Simulation summary

Task: estimate the PBEsol result for the (10-11) surface of Pd3Zn2Al2 (R-3m) (10.8 Å film).
Answer: density of states within about 0.2 eV of the Fermi energy 0.339 states/eV per atom

Q: What does HSE12s give for SrPt3P (No. 12) (remark: doubtful: the cell's symmetry or starting geometry may have kept it from a lower structure)?
A: The density of states within about 0.4 eV of the Fermi energy is 0.318 states/eV per atom.